DFT results

## CoFe4Sb4 (I4/m)
SevenNet-l3i5 (machine-learned potential) results
isotropic shear modulus μ (Hill approximation): 13.63 GPa
E_VRH: 38.47 GPa
elastic stiffness c11: 91.72 GPa
elastic stiffness c12: 78.74 GPa
elastic stiffness c13: 53.85 GPa
elastic stiffness c33: 97.79 GPa

## Nb5Ru6Ta (Immm)
MACE-MPA-0 (machine-learned potential) results
isotropic shear modulus μ (Hill approximation): 95.54 GPa
E_VRH: 252.6 GPa
Hill-averaged Poisson ratio: 0.322
vL (polycrystal): 5.822 km/s
polycrystalline shear wave velocity: 2.985 km/s
Debye temperature ΘD from the average sound velocity: 393.7 K

## AsGePZn (I2_12_12_1)
PBEsol results
isotropic shear modulus μ (Hill approximation): 45.02 GPa
E_VRH: 112.8 GPa
Hill-averaged Poisson ratio: 0.253
vL (polycrystal): 5.323 km/s
polycrystalline shear wave velocity: 3.060 km/s
Debye temperature ΘD from the average sound velocity: 366.4 K

## Br2Cl2MgRb2 (I4/mmm)
PET-MAD-S 1.6 (machine-learned potential) results
isotropic shear modulus μ (Hill approximation): 11.36 GPa
E_VRH: 28.94 GPa
elastic stiffness c11: 43.52 GPa
elastic stiffness c12: 13.59 GPa
elastic stiffness c13: 10.35 GPa
elastic stiffness c33: 37.41 GPa